A Zn atom (bonded to 4 O; to 5 O without the defect; 2.46 Å from the defect) at an O vacancy (charge 0; the missing O was bonded to 1 In, 1 Ga and 2 Zn; nearest metals Ga at 1.5 Å, In at 1.9 Å, Zn at 2.4 Å, Zn at 2.5 Å and Zn at 3.6 Å) in low-density non-crystalline InGaZnO4 (mass density 5.24 g/cm³) was studied in DFT-r2SCAN (remark: not checked against measurements; a learned potential made the glass; with the core hole its sign may differ), where its initial-state chemical shift of the Zn 1s binding energy from its mean in the defect-free film equals 0.64 eV and its initial-state Zn 1s core-level binding energy shift relative to the same atom in the defect-free structure equals 0.26 eV.